Calculated properties

Calculations on a (11-21) Ru GB with S solute in interstitial void 1 with r2SCAN (on a learned potential's structure, coarse mesh) yield a segregation energy per defect of -0.93 eV and a grain boundary energy per unit area of 0.3 J/m².